Calculated properties

compound; symmetry; system; method; remark; result
ruthenium vanadium oxide (Ru2VO6); Cmmm; -; SevenNet-l3i5 (machine-learned potential); doubtful: it relaxed to a cell whose proportions differ from the given one's by over 8%; "shear modulus (Hill average) 65.01 GPa; Young's modulus (Hill average) 173.5 GPa; energy relative to the P42/mnm order 3.198 meV/atom; Poisson's ratio (Hill average) 0.334; longitudinal speed of sound in a polycrystal 6.580 km/s; transverse speed of sound in a polycrystal 3.282 km/s"
CsNa2Au3Sb2; R-3m; -; GGA-PBEsol; -; "shear modulus (Hill average) 14.09 GPa; Young's modulus (Hill average) 35.90 GPa; elastic constant C11 46.23 GPa; elastic constant C12 23.58 GPa; elastic constant C13 19.53 GPa; elastic constant C33 29.40 GPa"
Nb-Cu compound Nb3Cu; Cmmm; at the lattice parameters of V3Cu; SevenNet-0 (machine-learned potential); doubtful: it relaxed to a cell whose proportions differ from the given one's by over 8%; "shear modulus (Hill average) 57.14 GPa; Young's modulus (Hill average) 164.9 GPa; Poisson's ratio (Hill average) 0.443; longitudinal speed of sound in a polycrystal 7.209 km/s; transverse speed of sound in a polycrystal 2.311 km/s; elastic Debye temperature 330.8 K"
Ta4ZnPbC2; P-6m2; -; PET-OMAD-S (machine-learned potential); -; "shear modulus (Hill average) 70.84 GPa; Young's modulus (Hill average) 186.2 GPa; elastic constant C11 268.8 GPa; elastic constant C12 108.6 GPa; elastic constant C13 125.9 GPa; elastic constant C33 243.7 GPa"
ZnSiPBi; Cc; -; MACE-MPA-0 (machine-learned potential); -; "shear modulus (Hill average) 18.23 GPa; Young's modulus (Hill average) 49.66 GPa; Poisson's ratio (Hill average) 0.362; longitudinal speed of sound in a polycrystal 3.866 km/s; transverse speed of sound in a polycrystal 1.798 km/s; elastic Debye temperature 207.4 K"
YI3O9; P2_1/c; -; CHGNet 0.3.0 (machine-learned potential); -; "shear modulus (Hill average) 12.50 GPa; Young's modulus (Hill average) 29.82 GPa; Poisson's ratio (Hill average) 0.193; longitudinal speed of sound in a polycrystal 2.598 km/s; transverse speed of sound in a polycrystal 1.602 km/s; elastic Debye temperature 208.4 K"
Rh7Cd; Fm-3m; -; GFN1-xTB (tight binding); -; "shear modulus (Hill average) 89.23 GPa; Young's modulus (Hill average) 229.9 GPa; elastic constant C11 262.2 GPa; elastic constant C12 140.3 GPa; elastic constant C44 115.2 GPa; Poisson's ratio (Hill average) 0.288"
Cd2SnS2Se; I4mm; -; MACE-MPA-0 (machine-learned potential); -; "shear modulus (Hill average) 21.62 GPa; Young's modulus (Hill average) 57.13 GPa; elastic constant C11 88.00 GPa; elastic constant C12 47.23 GPa; elastic constant C13 35.54 GPa; elastic constant C33 71.80 GPa"